Computed values

MgHfRhIn in P4mm, tetragonal
functional: r2SCAN
remark: metallic, and in good metals electrons carry most of the heat
K/μ: 1.84
v_l: 4.02 km s⁻¹
shear-wave speed c_s: 2.26 km s⁻¹
average elastic wave velocity v_m: 2.51 km s⁻¹
Debye temperature: 281 K
κ_ph,min: 0.67 W/(m K)

Al8Ge in I4/mmm, tetragonal
functional: r2SCAN
remark: metallic, and in good metals electrons carry most of the heat
K/μ: 2.83
v_l: 6.28 km s⁻¹
shear-wave speed c_s: 3.08 km s⁻¹
average elastic wave velocity v_m: 3.46 km s⁻¹
Debye temperature: 408 K
κ_ph,min: 1.1 W/(m K)

K3LaTe2O9 in P6_3/mmc, hexagonal
functional: r2SCAN
K/μ: 3.13
v_l: 5.33 km s⁻¹
shear-wave speed c_s: 2.52 km s⁻¹
average elastic wave velocity v_m: 2.84 km s⁻¹
Debye temperature: 335 K
κ_ph,min: 0.91 W/(m K)

Pt3CrTe8 in C2/m, monoclinic
functional: r2SCAN+rVV10
remark: metallic, and in good metals electrons carry most of the heat
K/μ: 1.67
v_l: 3.07 km s⁻¹
shear-wave speed c_s: 1.77 km s⁻¹
average elastic wave velocity v_m: 1.97 km s⁻¹
Debye temperature: 199 K
κ_ph,min: 0.42 W/(m K)